First-principles data

[DFT-LDA] Ti4SeTe7 in Pm, on the lattice of Mo4SeTe7: density of states N(E) averaged over approximately EF ± 0.4 eV = 0.795 states/eV per atom
[r²SCAN] Ta5MoSi8 in Amm2: density of states N(E) averaged over approximately EF ± 0.4 eV = 0.384 states/eV per atom
[r²SCAN] NiGaSe2 in Pmn21: density of states N(E) averaged over approximately EF ± 0.4 eV = 0.625 states/eV per atom, ΔE vs. I-42d order = 25.19 meV per atom
[r²SCAN] Zr2FeIr in P4/mmm, spins parallel: density of states N(E) averaged over approximately EF ± 0.4 eV = 0.718 states/eV per atom, spin polarization near EF = -7.56 %, maximum local spin moment = 2.299 Bohr magnetons
[BEEF-vdW] Mn4FeRu3Ni4Sn4 in P-43m: density of states N(E) averaged over approximately EF ± 0.4 eV = 0.613 states/eV per atom, spin polarization near EF = -2.75 %, maximum local spin moment = 3.505 Bohr magnetons
[r²SCAN] WVO4 in I41md, +1.5% uniaxial strain along [100]: density of states N(E) averaged over approximately EF ± 0.4 eV = 0.361 states/eV per atom, strain-induced change in total energy = 3.301 meV per atom, uniaxial stress (+ tensile, − compressive) = 6.928 GPa
[DFT-LDA] Ru6Al4SiGe in C2/m, +0.5% uniaxial strain along [100]: density of states N(E) averaged over approximately EF ± 0.4 eV = 0.573 states/eV per atom
[GGA-PBEsol] Nb4GaC3 in P63/mmc, +0.8% biaxial strain in the (0001) plane: density of states N(E) averaged over approximately EF ± 0.4 eV = 0.306 states/eV per atom, strain-induced change in total energy = 2.119 meV per atom, average in-plane stress (σxx + σyy)/2 (tensile > 0) = 3.645 GPa
[r2SCAN+SOC] Sc3SnO2 in P63/mmc, +0.75% shear strain between [0001] and [1-100]: density of states N(E) averaged over approximately EF ± 0.4 eV = 0.460 states/eV per atom
[r2SCAN+SOC] Ir2Rh4Al3Ga3 in Pmmm, +1.6% uniaxial strain along [100] (remark: doubtful: the average over energy may be far from the value at the Fermi level itself, and can even change the other way): density of states N(E) averaged over approximately EF ± 0.4 eV = 0.325 states/eV per atom
[r²SCAN] Ru3Pt2PdNi6 in Pmm2, on the lattice of Fe3Pt2PdNi6: density of states N(E) averaged over approximately EF ± 0.4 eV = 1.491 states/eV per atom
[GGA-PBEsol] Ta2NbMo3 in I4/mmm: density of states N(E) averaged over approximately EF ± 0.4 eV = 0.731 states/eV per atom